Al7ScN8 (Cm), Pd on the Al site, chemically ordered alloy, 2a site, 4 N neighbors, mean bond length 1.91 Å by HSE06 → distance from the Pd atom to its nearest neighbour, N (charge +2) 1.92 Å, displacement of the Pd atom from the lattice site (charge +2) 0.33 Å, distance from the Pd atom to its nearest neighbour, N (charge +1) 1.99 Å, displacement of the Pd atom from the lattice site (charge +1) 0.35 Å, distance from the Pd atom to its nearest neighbour, N (charge 0) 2.09 Å, displacement of the Pd atom from the lattice site (charge 0) 0.32 Å
Al7GaN8 (Cm), Pd on the Al site, chemically ordered alloy, 2a site, 4 N neighbors, mean bond length 1.90 Å by DD-RSH-CAM → distance from the Pd atom to its nearest neighbour, N (charge +2) 1.95 Å, displacement of the Pd atom from the lattice site (charge +2) 0.08 Å, distance from the Pd atom to its nearest neighbour, N (charge +1) 1.97 Å, displacement of the Pd atom from the lattice site (charge +1) 0.04 Å, distance from the Pd atom to its nearest neighbour, N (charge 0) 2.07 Å, displacement of the Pd atom from the lattice site (charge 0) 0.01 Å